Formula & Functional & Remark & log10(k$_{∞}$/cm³ molecule⁻¹ s⁻¹) at 100 °C on the singlet surface & log10(k$_{∞}$/cm³ molecule⁻¹ s⁻¹) at 200 °C on the singlet surface & log10(k$_{∞}$/cm³ molecule⁻¹ s⁻¹) at 300 °C on the singlet surface & log10(k$_{∞}$/cm³ molecule⁻¹ s⁻¹) at 400 °C on the singlet surface \\
\hline
gas-phase oxygen transfer Ru(CH3)Cp(CO) + N2O → RuO(CH3)Cp(CO) + N2 & transition-state theory with Eckart tunneling on PW6B95-D3(BJ)//ωB97X-D3(BJ) & the same calculation in ωB97M-V missed its lab check on rates; spin-contaminated; needs a change of spin, so may be far slower; a far lower saddle may exist & -21.5 & -19.9 & -18.8 & -18.1 \\